Calculated properties

We ran r2SCAN meta-GGA on Cu interstitial at the Sb-core 30° Shockley partial dislocation in gallium antimonide (space group No. 216) (Burgers vector 1/6⟨112⟩, line along ⟨110⟩, glide plane (111), core structure: glide set, with its core atoms paired along the line, one defect per 17.3 Å of line) and found that its Cu nearest-neighbour distance at the dislocation core (q = -1) is 2.48 Å, its Löwdin atomic charge of Cu at the dislocation core (defect charge state -1) is 0.64 e, its lowest-energy site to core center distance (q = -1) is 1.5 Å and its ΔV/V (Voronoi) of its most favorable site in the clean core (q = -1) is 3.4 %. When substitutional Cu on the Ag site at the 1/2⟨110⟩ edge dislocation in silver (space group No. 225) (b = 1/2⟨110⟩, line direction ⟨112⟩, slip plane (111), defect spacing of 9.9 Å along the line) is calculated with GGA-PBEsol, the shortest interatomic distance to Cu in the bulk crystal is 2.82 Å and the Löwdin atomic charge on Cu (bulk) is 0.25 e.